[HSE06 on r²SCAN geometries] a-In–Ga–Zn–O with cation ratio In:Ga:Zn = 2:3:1, O atom (bonded to 1 In and 2 Ga; 2.10 Å from the defect) at interstitial H (charge +1; as a hydroxyl; nearest metals Zn at 2.3 Å, Ga at 2.6 Å, In at 2.6 Å, In at 2.7 Å and Ga at 2.9 Å) (remark: such values missed their lab check; a learned potential made the glass): ¹⁷O C_Q = 5.77 MHz
[DFT-r2SCAN] amorphous ternary oxide containing gallium and zinc in a mole ratio of 2 to 1, Ga atom (bonded to 4 O; 3.12 Å from the defect) at an O vacancy with one H 2.3 Å away (charge -1; as H on metal; the missing O was bonded to 2 Ga and 1 Zn; the metals nearest to the vacant site are Zn at 1.2 Å, Ga at 1.7 Å, Ga at 2.5 Å, Ga at 3.0 Å and Ga at 3.1 Å) (remark: not checked against measurements; a learned potential made the glass; metals trap two of the electrons; without the cell's charged background, about 0.2 eV higher per unit of positive charge; with the core hole its sign may differ): Ga 1s XPS binding energy shift (initial-state approximation) referenced to the mean of all Ga sites in the defect-free film = 0.23 eV, change in the atom's initial-state Ga 1s binding energy on introducing the defect = 0.03 eV
[DFT-HSE06] monoclinic O2Zr [#14], C_O–Ga_Zr pair, charge 0, spin 1/2, on the O site with 3 Zr at a mean 2.09 Å, about C1 symmetry, nucleus: O with 1 C at 1.43 Å and 3 Zr at 2.17 to 2.30 Å, 1.43 Å from the atom with the most spin (remark: this charge is never the stable one): isotropic part of the ¹⁷O hyperfine tensor = -9.83 MHz, ¹⁷O dipolar hyperfine coupling T (A∥ = a_iso + 2T) = -15.0 MHz, CQ(¹⁷O) = -6.42 MHz, ηQ = 0.50, Voronoi spin population of the atom = 0.092 electrons, s contribution to the site's PAW-sphere spin magnetisation = 0.001 electrons
[DFT-r2SCAN] 4H-SiC [P63mc], Cl on C's site next to P on C's site, 4H polytype, charge 0, on the C site with 4 Si at 1.88 to 1.90 Å and the C site with 4 Si at 1.89 Å (remark: such values missed their lab check; the frozen core may make Si's shifts 10 to 20% too large): initial-state Si 2p BE shift vs. pristine bulk (one atom, 1.8 Å from defect center) = -0.77 eV, initial-state Si 2p core-level binding-energy shift relative to the perfect crystal (single atom 2.6 Å from the defect center, lower value of the 2 inequivalent sites at that distance) = -0.51 eV, Si 2p BE(defective) − BE(pristine), initial state only, 2-atom mean for the higher-valued of 2 kinds of site at 2.6 Å from the defect centre = 0.07 eV, initial-state Si 2p core-level binding-energy shift relative to the perfect crystal, averaged over 2 atoms 3.3 Å from the defect center = 0.96 eV, initial-state Si 2p BE shift vs. pristine bulk (one atom, 3.5 Å from defect center) = 0.03 eV
[r²SCAN on r²SCAN+rVV10 geometries] amorphous InGaZnO4 with 6.9 OH groups/nm², C atom (in C6H16HfN2; bonded to 3 H and N; one of 2 alike) of the adsorbed product of the step O-H* + O-Hf(NEtMe)3* → (O)2Hf(NEtMe)2* + HNEtMe (earlier: Hf(NEtMe)4 binds at O-H and loses NEtMe as HNEtMe), adsorbed at a surface density of 0.86 × 10¹⁴ per cm² (remark: one small patch, and a learned potential made the glass; the surface is metastable, as it has a lower form; the product may have lower forms): atoms-in-molecules (AIM) charge on C in the ground state = 0.47 e, final-state partial charge on C from Bader analysis, including the charge of the core hole = -0.73 e, adsorbate Bader electron gain in the core-hole state (overstates charge transfer) = 0.17, full span of initial-state C 1s XPS shifts within the set of like atoms (highest − lowest) = 0.30 eV
[DFT-r2SCAN] indium phosphide (InP) [#216], substitutional S on the P site at the In-core undissociated 60° dislocation, Burgers vector 1/2⟨110⟩, line along ⟨110⟩, glide plane (111), core structure: glide set, with a 5/7 ring and a single period, one defect per 16.7 Å of line (remark: not checked against measurements; includes the potential of a charged line, which depends on the cell): charge transition level ε(+1/0) at the dislocation core, relative to the bulk VBM = 0.81 eV
[DFT-HSE06] monoclinic HfO2 [P21/c], C on O's site next to Ti on Hf's site, charge -1, spin 1/2, on the O site with 4 Hf at a mean 2.20 Å, about C1 symmetry, nucleus: Ti with 6 O at 1.93 to 2.36 Å and 1 C at 1.98 Å, part of the defect, 1.98 Å from the atom with the most spin (remark: transition-metal guests' couplings missed their lab check; this charge is never the stable one; the orbital term is left out, and may be large): ⁴⁷Ti anisotropic hyperfine coupling b (A∥ = a + 2b) = -0.63 MHz
[harmonic transition-state theory on rev-vdW-DF2] decomposition of Si2H6* to SiH3SiH2* + H* over silicon-terminated tetragonal MoSi2(112) with preadsorbed chlorine (8.1 atoms/nm²), slab cell with a surface area of 1.24 nm² (remark: this method missed its lab check on clean surfaces' barriers; the layer has a lower arrangement that the search missed; the saddle has no imaginary mode on a rigid slab; the surface itself rearranges; the layer rearranges into a higher form than its reference, and a lower one may exist; may include a further rebuilding of the surface): common logarithm of the reaction probability per surface collision from the gas phase at 300 °C, layer blocking not included = -8.1
[harmonic transition-state theory on r²SCAN+rVV10//rev-vdW-DF2] the reaction Ir(hfac)(CO)2* + O* → Ir(CF3C(O)CC(CF3)O)(CO)2* + OH* on Ir(111) precovered with 5.0 O per nm², 1.61 nm² cell, hfac: hexafluoroacetylacetonate (remark: the same calculation in rev-vdW-DF2 missed its lab check on clean surfaces' barriers; may be too fast, as any rise to the separated fragments isn't counted): lg(kf/s⁻¹) at 200 °C, site-normalised, unit coverages = -5.4, lg(kf/s⁻¹) at 300 °C, site-normalised, unit coverages = -2.3, lg(kf/s⁻¹) at 400 °C, site-normalised, unit coverages = -0.1
[HSE06 on r²SCAN geometries] diamond:As (Fd-3m host, 0.781% As occupancy of the C sites, 1.4×10²¹ dopants per cm³), periodically repeated neutral dopants, lattice constants fixed at the undoped r2SCAN values, no SOC (remark: this method missed its lab check; the mass is rough, as the band is strongly mixed): optical m* for n-type carriers = 0.417 m_e, unscreened Drude plasma energy = 2.14 eV
[RPBE//r²SCAN+rVV10] F-covered Si(111) at 1.3 F atoms/nm², starting from the clean (2×2) reconstruction with adatoms and rest atoms, 1.53 nm² slab cell (remark: r2SCAN+rVV10 missed its lab check on level shifts): vacuum potential energy step change from the unmodified surface, relative to the deep-slab potential = 0.23 eV
[r²SCAN ΔSCF on r²SCAN+rVV10 geometries] clean anatase TiO2(101) surface, O atom (bonded to C, and to Ti of the surface) of intact adsorbed CF3COOH, adsorbed at a surface density of 0.86 × 10¹⁴ per cm² (remark: its lab check passed, but had no case like this): O 1s core ionization energy (relative to the vacuum level of the surface with no adsorbate, calibrated using one experimental peak) = 538.26 eV, O 1s binding energy shift relative to the substrate peak = 2.67 eV, initial-state contribution to the O 1s core-level shift relative to the substrate peak = 0.86 eV, ΔBE_final(O 1s) vs. substrate peak = 1.81 eV